LDA gives the (100) orthorhombic ordered PtGe0.5Si0.5 surface (Pmn21) (d_slab = 3.7 Å) a density of states within about 0.2 eV of the Fermi energy of 0.540 states/eV per atom.

r2SCAN predicts that the (100) orthorhombic WRuO4 surface (Cmmm) (d_slab = 13.6 Å) has a density of states within about 0.2 eV of the Fermi energy of 0.555 states/eV per atom.